We ran PET-OMAD-S (machine-learned potential) on CuAgAs2S2 (No. 14) (2/2 SL) and found that its bulk modulus B_0 is 59 GPa.
When Pb2SeS (R-3m) (2 + 2 superlattice) is calculated with GGA-PBEsol, the bulk modulus B_0 is 57 GPa.
When Mn2Co2Pt2AlGa (No. 115) (1/1 SL) is calculated with PET-OMat-S (machine-learned potential), the bulk modulus B_0 is 171 GPa.
We ran r²SCAN+rVV10 on ZrWSe4 (No. 160) (2/2 SL) and found that its bulk modulus B_0 is 44 GPa.
We ran HSE on MoWAl10 (No. 150) (2/2 SL) and found that its bulk modulus B_0 is 134 GPa.
When HfMn2Co2Zn (Imm2) (1 + 1 superlattice) is calculated with SevenNet-l3i5 (machine-learned potential) (remark: not the ground state), the bulk modulus B_0 is 131 GPa.
When MgAgAs (P4/nmm) is calculated with GGA-PBEsol, the bulk modulus B_0 is 77 GPa.
When MgZnSi (No. 131) (1/1 SL) is calculated with r²SCAN, the bulk modulus B_0 is 66 GPa.
We ran PET-OMAD-S (machine-learned potential) on Ca2SnPbAsP (No. 99) (1/1 SL) and found that its bulk modulus B_0 is 42 GPa.
When Nb2Ir2SiGe (No. 187) is calculated with GGA-PBEsol, the bulk modulus B_0 is 252 GPa.
When CrMoB3 (No. 12) (2/2 SL) is calculated with MACE-MPA-0 (machine-learned potential), the bulk modulus B_0 is 316 GPa.
When CuAu-ordered CuInS2 is calculated with r²SCAN, the bulk modulus B_0 is 74 GPa. In the lab, CuInS2 (chalcopyrite, I-42d) shows a bulk modulus of 71.1 GPa.
We ran PET-OMat-S (machine-learned potential) on ScAlTe2 (No. 164) (4/4 SL) and found that its bulk modulus B_0 is 44 GPa.
When La2Lu2SiGeO (No. 107) (1/1 SL) is calculated with SevenNet-l3i5 (machine-learned potential), the bulk modulus B_0 is 93 GPa.
When Hg4SeTe3 (No. 156) is calculated with Stillinger-Weber (force field), the bulk modulus B_0 is 44 GPa.
When CaLaCu2Si2Ge2 (No. 38) (1/1 SL) is calculated with PET-OMat-S (machine-learned potential), the bulk modulus B_0 is 76 GPa.
We ran HISS on BaCo3Pb2 (No. 191) (remark: doubtful: the cell isn't fully relaxed) and found that its bulk modulus B_0 is 54 GPa.
We ran PET-OMat-S (machine-learned potential) on HfZr3Ti3In (P-6m2) (1 + 1 superlattice) and found that its bulk modulus B_0 is 92 GPa.
When Y3Ru2Zn (No. 123) is calculated with PET-OMAD-S (machine-learned potential), the bulk modulus B_0 is 89 GPa.
We ran PET-MAD-S 1.6 (machine-learned potential) on TiAg3 (No. 59) and found that its bulk modulus B_0 is 116 GPa.
We ran PET-OMat-S (machine-learned potential) on Zn2Pb2PBi2Sb (P1) and found that its bulk modulus B_0 is 36 GPa.
When Ir3NiAu (No. 10) (1/1 SL) is calculated with PET-OMat-S (machine-learned potential), the bulk modulus B_0 is 245 GPa.
When SrCaO2 (R-3m) (1 + 1 superlattice) is calculated with rigid-ion Morse (force field), the bulk modulus B_0 is 95 GPa.
We ran EAM (force field) on TiPt4 (No. 166) and found that its bulk modulus B_0 is 219 GPa.
We ran Stillinger-Weber (force field) on Hg3ZnSeSTe2 (No. 156) (1/1 SL) and found that its bulk modulus B_0 is 52 GPa.
We ran GGA-PBEsol on Ti2MgZnGa2 (No. 164) (2/2 SL) and found that its bulk modulus B_0 is 105 GPa.
We ran GGA-PBEsol on HfAuGa (No. 216) and found that its bulk modulus B_0 is 138 GPa.
When Co4Pd (No. 71) is calculated with MACE-MPA-0 (machine-learned potential), the bulk modulus B_0 is 182 GPa.
We ran PET-MAD-S 1.6 (machine-learned potential) on Zr6GeBi2 (No. 174) and found that its bulk modulus B_0 is 105 GPa.
We ran PET-MAD-S 1.6 (machine-learned potential) on PdPtIn3Ga (No. 67) (1/1 SL) and found that its bulk modulus B_0 is 89 GPa.
When Pd2Si (No. 225) is calculated with PET-OMat-S (machine-learned potential), the bulk modulus B_0 is 157 GPa.
When FePtNi (No. 187) is calculated with EAM (force field), the bulk modulus B_0 is 218 GPa.